First-principles data

| compound | symmetry | case | theory | remark | defect formation enthalpy ΔHf [eV] | experiment |
|---|---|---|---|---|---|---|
| ordered TiSi0.75Ge0.25 | Fmmm | neutral vacant titanium site (Va_Ti) (site 1 of 2), 32-atom cell, from the pure elements | MACE-MPA-0 (machine-learned potential) | - | 1.40 | - |
| InAl5Sb6 | C222 | neutral vacant aluminum site (Va_Al) (site 2 of 3), 24-atom cell, from the pure elements | MACE-MPA-0+D3(BJ) (machine-learned potential) | - | 1.50 | - |
| In2AlAs3 | Cm | neutral Cu interstitial, 30-atom cell, from the pure elements | PBE | doubtful | 1.27 | - |
| Mo2S3Se | P-6m2 | neutral Mo-on-Se antisite, 36-atom cell, from the pure elements | MACE-MPA-0 (machine-learned potential) | doubtful: it includes the strain energy of another functional's geometry | 3.42 | - |
| monoclinic GaTe | - | neutral vacant gallium site (Va_Ga) (site 1 of 3), 36-atom cell, Ga-rich | PBE+D3 | doubtful: it includes the strain energy of another functional's geometry | 1.67 | - |
| WN | P3m1 | neutral boron in an interstitial position (B_i), under +1% of biaxial strain in the (0001) plane, 36-atom cell, W-rich | PBEsol | - | 3.01 | - |
| GeSi2N4 | Pm | neutral vacant nitrogen site (Va_N) (site 8 of 8), 28-atom cell, from the pure elements | r²SCAN | doubtful: it includes the strain energy of another functional's geometry | 6.15 | - |
| Na3Bi | Fm-3m | neutral vacant sodium site (Va_Na) (next to 4 Bi and 4 Na), 32-atom cell, Bi-rich | PBEsol+D3(BJ) | doubtful: it includes the strain energy of another functional's geometry | 0.45 | - |
| Ca2ZnN2 | I4/mmm | neutral vacant nitrogen site (Va_N), 25-atom cell, from the pure elements | SevenNet-l3i5 (machine-learned potential) | - | 1.10 | - |
| Al4P2AsSb | P-42m | neutral vacant aluminum site (Va_Al), 32-atom cell, from the pure elements | LAK | doubtful: it includes the strain energy of another functional's geometry | 3.97 | - |
| Si-III | - | neutral vacancy (Va_Si), 32-atom cell, from the pure elements | PBE | - | 1.90 | Si (Fd-3m): vacancy formation energy = 4 eV (high-purity bulk, sealed in hydrogen atmosphere) |
| ordered MoSe0.75S1.25 | Cm | neutral vacant molybdenum site (Va_Mo) (site 1 of 4), 24-atom cell, from the pure elements | PET-OMAD-S+D3(BJ) (machine-learned potential) | - | 5.61 | - |
| PbSnSTe | R3m | neutral vacant tellurium site (Va_Te), 28-atom cell, from the pure elements | LDA | - | 2.00 | - |
| ordered Hf0.8Zr0.2N | R-3m | neutral vacant nitrogen site (Va_N) (site 3 of 3), 30-atom cell, from the pure elements | PET-OMAD-S (machine-learned potential) | - | 3.25 | - |
| ordered Ga0.6Al0.4Sb | Cm | neutral vacant antimony site (Va_Sb) (site 4 of 5), 30-atom cell, from the pure elements | LAK | doubtful: it includes the strain energy of another functional's geometry | 3.54 | - |
| cotunnite-type CaH2 | - | neutral native hydrogen interstitial (H_i), 24-atom cell, Ca-rich | PBEsol | doubtful: it includes the strain energy of another functional's geometry | 2.50 | - |
| ordered PbS0.5Se0.5 | R-3m | neutral vacant sulfur site (Va_S), 28-atom cell, from the pure elements | r²SCAN | - | 2.46 | - |
| Ga2AlPSb2 | P3m1 | neutral vacant antimony site (Va_Sb) (next to 4 Ga), 24-atom cell, from the pure elements | PBE | - | 2.25 | - |
| InGaSSe | P-6m2 | neutral vacant selenium site (Va_Se), 32-atom cell, from the pure elements | SevenNet-l3i5+D3(BJ) (machine-learned potential) | - | 1.59 | - |
| CoNi3Si4 | Pm | neutral cobalt-on-silicon antisite defect (Co_Si) (site 1 of 4), 32-atom cell, from the pure elements | PBEsol | - | 2.65 | - |
| SiGe | I-4m2 | neutral Ge vacancy (next to 4 Ge), 30-atom cell, Si-rich | r²SCAN | - | 3.00 | - |
| GeSb2SeTe3 | R3m | neutral tellurium-on-antimony antisite defect (Te_Sb) (site 2 of 2), 28-atom cell, from the pure elements | PBE | - | 0.09 | - |
| TaWSi4 | Cmmm | neutral Si vacancy (next to 5 Si, 3 Ta and 2 W), 36-atom cell, from the pure elements | PBEsol | - | 3.35 | - |
| Zr2GeSiO8 | I-4 | neutral vacant zirconium site (Va_Zr) (site 2 of 2), 24-atom cell, from the pure elements | PBE | - | 16.56 | - |
| PbSi3Ge4 | P-4m2 | neutral vacant germanium site (Va_Ge) (next to 4 Si), 32-atom cell, from the pure elements | revPBE | doubtful: it includes the strain energy of another functional's geometry | -0.38 | - |
| ordered AlP0.375As0.625 | Cm | neutral vacant aluminum site (Va_Al) (site 5 of 8), 32-atom cell, from the pure elements | PBE | - | 4.54 | - |
| Ge2Y2Te5 | P-3m1 | neutral Te vacancy (next to 3 Ge and 3 Y), 36-atom cell, from the pure elements | rev-vdW-DF2 | doubtful | 2.72 | - |
| ordered GaTe0.5Se0.5 | - | neutral vacant gallium site (Va_Ga) (next to 1 Ga and 3 Se) in a sheet, 64-atom cell, from the pure elements | PBE | - | 2.44 | - |
| HfNBr | - | neutral vacant bromine site (Va_Br) in a sheet, 24-atom cell, from the pure elements | PW91 | doubtful: it includes the strain energy of another functional's geometry | 3.98 | - |
| In2Ga2AlAs5 | R3m | neutral aluminum-on-arsenic antisite defect (Al_As) (next to 1 Al and 3 In), 40-atom cell, from the pure elements | PET-OMat-S (machine-learned potential) | - | 2.24 | - |
| In3AlP4 | P-4m2 | neutral O interstitial, 32-atom cell, from the pure elements | r²SCAN | doubtful: it includes the strain energy of another functional's geometry | -2.24 | - |
| AlGaO3 | R32 | neutral Al vacancy, 40-atom cell, from the pure elements | PBEsol | - | 12.22 | - |